DFT results

crystal	space group	system	theory	result
Rh6Ni5	P-1	-	r2SCAN meta-GGA	electronic density of states near the Fermi level (within about 0.4 eV) 1.210 states/eV per atom; degree of spin polarisation around EF -19.89 %; highest spin moment of any atom 0.971 μB
Zr2WMo3	R-3m	-	GGA-PBEsol	electronic density of states near the Fermi level (within about 0.4 eV) 0.593 states/eV per atom
HfFeB4	Cmmm	-	HSE06 hybrid DFT	electronic density of states near the Fermi level (within about 0.4 eV) 0.222 states/eV per atom
MgRh3B	C2	Cu substituting for Mg, 1 in 6	HSEsol	electronic density of states near the Fermi level (within about 0.4 eV) 0.496 states/eV per atom